DFT results

Calculations on a neutral Cd vacancy in LaAgCdP2 in P3m1 (45-atom cell, from the pure elements) with WC (remark: doubtful: it includes the strain energy of another functional's geometry) yield an E<sub>f</sub> of 2.21 eV.
With DFT-PBEsol, we obtain for substitutional Pd on the Pt site (Pd<sub>Pt</sub>) (next to 9 Cu and 3 Pt) in Pt-Cu compound PtCu in Pmc2<sub>1</sub>, orthorhombic (1-in-12 replacement) a D(E) averaged from about 0.4 eV below to about 0.4 eV above E<sub>F</sub> of 0.719 states/eV per atom.
With PET-MAD-S 1.6 (machine-learned potential), we obtain for the (110) surface of Ti4IrAu in P4/mmm (8.6 Å film) a surface energy γ of 2.14 J m⁻².
With r2SCAN+D3(BJ)-ATM, we obtain for the (11-20) surface of niobium gallium carbide (Nb<sub>2</sub>GaC) in R-3m, rhombohedral (film 9.4 angstroms in thickness) a work function Φ of 3.58 eV.
With DFT-r2SCAN, we obtain for the (111) surface of Pd-Zn compound PdZn<sub>3</sub> in Pm-3m, cubic (film 8.8 angstroms in thickness) a work function Φ of 4.66 eV.
Calculations on Al<sub>2</sub>InNAs<sub>2</sub> in Cm, monoclinic with MS-PBEl (remark: doubtful: it includes the strain energy of another functional's geometry) yield an enthalpy of formation of -0.38 eV/atom.
With DFT-PBEsol, we obtain for a substitutional Co atom (Co<sub>Ir</sub>) in fcc Ir (1-in-27 replacement) a D(E) averaged from about 0.4 eV below to about 0.4 eV above E<sub>F</sub> of 0.951 states/eV per atom and a spin polarisation near the Fermi level of 1.97 %.
With DFT-PBEsol, we obtain for the (110) surface of Au-Ag-Al compound Au<sub>4</sub>Ag<sub>3</sub>Al in P4/mmm, tetragonal (film 8.4 angstroms in thickness) a D(E) averaged from about 0.2 eV below to about 0.2 eV above E<sub>F</sub> of 0.292 states/eV per atom.
Calculations on TaP in I41md with DFT-r2SCAN yield a V/N of 15.7 Å^3/atom.
With DFT-r2SCAN, we obtain for a neutral vanadium vacancy defect (Va<sub>V</sub>) (15-fold site) in vanadium carbide (V<sub>3</sub>C) in Pmmn, orthorhombic (32-atom simulation cell) a maximum host-atom displacement Δr<sub>max</sub> of 0.212 Å.
Calculations on a neutral Mg vacancy defect (Vac<sub>Mg</sub>) (site 3 of 4) in Ca-Mg-Ag compound Ca<sub>3</sub>Mg<sub>7</sub>Ag<sub>4</sub> in C2/m, monoclinic (42-atom simulation cell) with DFT-r2SCAN yield an average outward relaxation of the first-neighbor shell around the defect of -0.009 Å and a maximum host-atom displacement Δr<sub>max</sub> of 0.222 Å.
With DFT (LDA), we obtain for a neutral Zn self-interstitial (Zn<sub>i</sub>) in mercury zinc selenide (HgZn<sub>5</sub>Se<sub>6</sub>) in R3, rhombohedral (24-atom simulation cell) a calculated largest spacing between adjacent energy levels near the Fermi level of 0.385 eV and a calculated energy gap between occupied and unoccupied states of 0.385 eV.
Calculations on calcium yttrium telluride (CaY<sub>2</sub>Te<sub>3</sub>) in P-3m1, trigonal with DFT-PBEsol yield a D(E) averaged from about 0.4 eV below to about 0.4 eV above E<sub>F</sub> of 0.394 states/eV per atom.
Calculations on the (010) facet of SnK₂RbSb₃ in Cm (t_film = 4.3 Å) with DFT (LDA) yield an IP of 2.94 eV.
With DFT-r2SCAN, we obtain for the (110) surface of La-Ta-Fe compound LaTa<sub>2</sub>Fe<sub>3</sub> in P4/mmm, tetragonal (film 10.7 angstroms in thickness) a net magnetic moment μ of 0.60 μ_B/atom.
Calculations on the (110) surface of KTlSe3 in Cmc21 (18.0 Å film) with r2SCAN+SOC (remark: doubtful: it includes the strain energy of another functional's geometry) yield a surface energy γ of 0.20 J m⁻².
Calculations on the Zr-Pt-Ni compound ZrPtNi<sub>4</sub> in F-43m, cubic with DFT-PBEsol yield a D(E) averaged from about 0.4 eV below to about 0.4 eV above E<sub>F</sub> of 1.144 states/eV per atom.
With PBEsol+U, we obtain for substitutional Fe on the Sn site (Fe<sub>Sn</sub>) in ilmenite-type SnCdO<sub>3</sub> (1-in-8 replacement) a total magnetic moment per cell of 4 Bohr magnetons and a largest atomic spin magnetic moment of 3.885 Bohr magnetons.
With DFT (LDA), we obtain for the (111) surface of L12 TiIr3 in Pm-3m (4.4 Å film) a work function Φ of 5.09 eV.
With r2SCAN+SOC, we obtain for the (110) surface of Y-Ag-In compound Y<sub>5</sub>AgIn<sub>4</sub> in P4/mmm, tetragonal (film 10.0 angstroms in thickness) a D(E) averaged from about 0.2 eV below to about 0.2 eV above E<sub>F</sub> of 0.690 states/eV per atom.
With DFT-r2SCAN, we obtain for Bi<sub>2</sub>Sr<sub>3</sub>Ba<sub>3</sub>SbCl<sub>3</sub> in Cm, monoclinic an enthalpy of formation of -1.79 eV/atom.
Calculations on Bi<sub>3</sub>Ca<sub>3</sub>As<sub>2</sub>PSeS<sub>2</sub> in P1, triclinic with CAM-B3LYP (remark: doubtful: it includes the strain energy of another functional's geometry) yield a mixing enthalpy with respect to Cm Ca<sub>3</sub>Bi<sub>3</sub>As<sub>2</sub>PS<sub>3</sub> and Cm Ca<sub>3</sub>Bi<sub>3</sub>As<sub>2</sub>PSe<sub>3</sub> of 1.429 meV atom⁻¹.
With DFT-r2SCAN, we obtain for a neutral Zn vacancy defect (Vac<sub>Zn</sub>) in Y-Zn-Al compound Y<sub>2</sub>ZnAl in Amm2, orthorhombic (24-atom simulation cell) a D(E) averaged from about 0.4 eV below to about 0.4 eV above E<sub>F</sub> of 0.955 states/eV per atom.
With SG4, we obtain for orthorhombic TiLaO<sub>3</sub> a D(E) averaged from about 0.4 eV below to about 0.4 eV above E<sub>F</sub> of 0.479 states/eV per atom.